DFT results

Within PBEsol, the band of the Hf-O stretch of OH bonded to Hf (mixed with the motion of the slab's own bonds; the highest in wavenumber of 3 such; one mode per cell) at the reacting site before the step Hf-O-H* + SiCl4 → Hf-O-SiCl3* + HCl (earlier: HfCl4 binds at O-H and loses Cl as HCl, then H2O replaces the grafted group's Cl with OH, releasing HCl (three times)) on OH-terminated α-cristobalite SiO2(101) with 4.9 single Si-OH groups per nm² (1.6 nm² cell) is found to have a mean length of the stretching bonds of 1.914 Å.